At the r²SCAN+U level, TiV2O6 (space group C2/m) shows a stiffness matrix element C11 of 185 GPa, a stiffness matrix element C12 of 49.5 GPa, a stiffness matrix element C13 of 152 GPa, a stiffness matrix element C22 of 209 GPa, a stiffness matrix element C23 of 105 GPa and a stiffness matrix element C33 of 237 GPa.

At the r²SCAN+rVV10 level, Cu(C3H4O3N)2·2H2O (space group P-1) shows a stiffness matrix element C44 of 10.7 GPa, a stiffness matrix element C55 of 13.3 GPa, a stiffness matrix element C66 of 15.6 GPa, a stiffness matrix element C14 of -3.1 GPa, a stiffness matrix element C15 of -3.4 GPa and a stiffness matrix element C16 of 13.8 GPa.

At the DFT (r2SCAN) level, PdRh3Te6 (space group R3) shows a wavelength of the dip in reflectivity of 650 nm and a reflectivity at the dip of 50 %.

According to r²SCAN+rVV10 shifted to the HSE06 gap, CsRbGeSe2S (space group C2/m) has a nb(589 nm) of 1.97, a refractive index at 589 nm in a direction 63° from the a axis of 2.14 and a refractive index at 589 nm at 26° to the c axis of 2.18.

At the DFT (r2SCAN) level, ZrCo6Sn6 (space group P6/mmm) shows a magnetic moment of 0.00 μB/atom.

According to r²SCAN+U, Sc2Cr2O7 (space group C2/m) has a stiffness matrix element C46 of 14.2 GPa.

At the DFT (r2SCAN) level, B-type aluminum metaphosphate shows a G of 48.1 GPa, an elastic modulus (E) of 115 GPa, a negative ratio of transverse to axial strain of 0.19, a mass per unit volume of 2.39 g/cm^3, a bulk modulus B of 61.3 GPa and a universal anisotropy of 0.27. Experimentally, AlP3O9 (tetragonal) has a density of 2.78 g/cm³.

According to DFT (r2SCAN), Ni7Pt3 (space group Pmm2) has a normalized volume derivative of the magnetic moment, (V/M)(dM/dV) of 0.80 and a bulk modulus B of 223 GPa.